Computed values

## GaCr₃HfSe₈ in No. 160, 300 K
r²SCAN results
upper cut-off frequency enclosing 50% of the integrated spectral thermal conductivity κ(ω): 33 cm-1
upper cut-off frequency enclosing 90% of the integrated spectral thermal conductivity κ(ω): 74 cm-1

## AgTa₃O₈ in No. 72, 300 K
r²SCAN results
upper cut-off frequency enclosing 50% of the integrated spectral thermal conductivity κ(ω): 104 cm-1
upper cut-off frequency enclosing 90% of the integrated spectral thermal conductivity κ(ω): 523 cm-1

## HoCrO3 in Pnma, at 300 K
r²SCAN+U results
upper cut-off frequency enclosing 50% of the integrated spectral thermal conductivity κ(ω): 65 cm-1
upper cut-off frequency enclosing 90% of the integrated spectral thermal conductivity κ(ω): 245 cm-1

## Na₄TlIn₃O₈ in No. 166, 600 K
r²SCAN results
upper cut-off frequency enclosing 50% of the integrated spectral thermal conductivity κ(ω): 59 cm-1
upper cut-off frequency enclosing 90% of the integrated spectral thermal conductivity κ(ω): 188 cm-1

## AlCrO₃ in No. 148, 300 K
r²SCAN+U results
upper cut-off frequency enclosing 50% of the integrated spectral thermal conductivity κ(ω): 124 cm-1
upper cut-off frequency enclosing 90% of the integrated spectral thermal conductivity κ(ω): 304 cm-1

## ordered Bi₂Te₁.₅S₁.₅ in No. 160, 300 K
r²SCAN+rVV10 results
upper cut-off frequency enclosing 50% of the integrated spectral thermal conductivity κ(ω): 27 cm-1
upper cut-off frequency enclosing 90% of the integrated spectral thermal conductivity κ(ω): 71 cm-1

## CsCl-type ruthenium monosilicide in No. 221, 300 K
r²SCAN results
upper cut-off frequency enclosing 50% of the integrated spectral thermal conductivity κ(ω): 160 cm-1
upper cut-off frequency enclosing 90% of the integrated spectral thermal conductivity κ(ω): 241 cm-1

## manganotapiolite (manganese(II) tantalate), 600 K
r²SCAN+U results
upper cut-off frequency enclosing 50% of the integrated spectral thermal conductivity κ(ω): 69 cm-1
upper cut-off frequency enclosing 90% of the integrated spectral thermal conductivity κ(ω): 264 cm-1

## rubidium chloroplatinate in No. 225, 300 K
r²SCAN+rVV10 results
upper cut-off frequency enclosing 50% of the integrated spectral thermal conductivity κ(ω): 38 cm-1
upper cut-off frequency enclosing 90% of the integrated spectral thermal conductivity κ(ω): 61 cm-1

## RbPbIO₆ in No. 182, 300 K
r²SCAN results
upper cut-off frequency enclosing 50% of the integrated spectral thermal conductivity κ(ω): 42 cm-1
upper cut-off frequency enclosing 90% of the integrated spectral thermal conductivity κ(ω): 128 cm-1

## A15 V₃Ir in No. 223, 600 K
r²SCAN results
upper cut-off frequency enclosing 50% of the integrated spectral thermal conductivity κ(ω): 106 cm-1
upper cut-off frequency enclosing 90% of the integrated spectral thermal conductivity κ(ω): 256 cm-1

## MnSbO₄ in No. 65, 600 K
r²SCAN+U results
upper cut-off frequency enclosing 50% of the integrated spectral thermal conductivity κ(ω): 116 cm-1
upper cut-off frequency enclosing 90% of the integrated spectral thermal conductivity κ(ω): 299 cm-1

## monoclinic iron(III) arsenate, 300 K
r²SCAN+U results
upper cut-off frequency enclosing 50% of the integrated spectral thermal conductivity κ(ω): 58 cm-1
upper cut-off frequency enclosing 90% of the integrated spectral thermal conductivity κ(ω): 176 cm-1

## barium aluminum tantalate in No. 166, 300 K
r²SCAN results
upper cut-off frequency enclosing 50% of the integrated spectral thermal conductivity κ(ω): 58 cm-1
upper cut-off frequency enclosing 90% of the integrated spectral thermal conductivity κ(ω): 215 cm-1

## nickel tungsten oxide in No. 12, 600 K
r²SCAN+U results
upper cut-off frequency enclosing 50% of the integrated spectral thermal conductivity κ(ω): 53 cm-1
upper cut-off frequency enclosing 90% of the integrated spectral thermal conductivity κ(ω): 157 cm-1

## chalcopyrite lithium gallium ditelluride, 300 K
r²SCAN+rVV10 results
upper cut-off frequency enclosing 50% of the integrated spectral thermal conductivity κ(ω): 30 cm-1
upper cut-off frequency enclosing 90% of the integrated spectral thermal conductivity κ(ω): 69 cm-1